Crystal  Space group  Method  Remark  Formation enthalpy [eV/atom]
Sc2HfIn3  P4/mmm  HSE  doubtful: it includes the strain energy of another functional's geometry  -0.41
PtMg2Sr  R3m  GGA-PBEsol  -  -0.47
ordered Si0.25Ge0.75S2  I-42m  r2SCAN+D3(BJ)  -  -0.53
CuAuPt4Co2  P4mm  r²SCAN  doubtful: it includes the strain energy of another functional's geometry  -0.10
Al2GaPSb2  Imm2  r²SCAN  -  -0.34
AlMnSi  P4/nmm  MS-B86bl  doubtful: it includes the strain energy of another functional's geometry  -0.31
Au2GeSb  R-3m  HSE  doubtful: it includes the strain energy of another functional's geometry  0.11
Mg6Pt8ZnCd  Cmmm  BLYP  doubtful: it includes the strain energy of another functional's geometry  -0.86
Pd5Co5Fe2  C2/m  HSE  doubtful: it includes the strain energy of another functional's geometry  -0.24
W5Ta4  I4/mmm  PET-OMat-S (machine-learned potential)  -  -0.07
NbTiHfSi6  Imm2  PET-OMat-S (machine-learned potential)  -  -0.38
ZrTi2Se6  C2/m  r2SCAN+D3(BJ)-ATM  -  -1.37
SnZn5Y6  Immm  r2SCAN+D3(BJ)  -  -0.48
Al6Ni3CuPt6  I4mm  SOGGA11  doubtful: it includes the strain energy of another functional's geometry  -0.57
ordered ZnSe0.25Te0.75  P3m1  rSCAN  doubtful: it includes the strain energy of another functional's geometry  -0.61
ordered Ba1.5Sr0.5MgS2Br2  Amm2  r²SCAN  -  -2.27